α-germanium, (Sb_Ge + O_i) complex, at the measured lattice, charge +1, atom: Sb with 4 Ge at 2.58 to 2.63 Å and 1 O at 2.89 Å, part of the defect by r2SCAN ΔSCF (remark: such values missed their lab check, which had only other elements; one k-point can split like atoms by about 0.3 eV) → Sb 3d binding energy minus that of antimony substituting for germanium in charge state +1 -0.14 eV, Sb 3d initial-state CLS vs. Sb_Ge (q = +1) -0.14 eV, final-state contribution to the Sb 3d core-level shift relative to Sb on the Ge site in charge state +1 0.00 eV